SevenNet-0 (machine-learned potential) predicts that face-centered cubic Sn has an energy relative to the diamond structure of 21.53 meV/atom.
rev-vdW-DF2 predicts that C (#166) (relaxed from R$\bar{3}$m polymorph 2) has an energy relative to the diamond structure of -36.38 meV/atom.
LAK predicts that hexagonal-diamond Ge (#194) (remark: doubtful: it includes the strain energy of another functional's geometry) has an energy relative to the diamond structure of 20.33 meV/atom.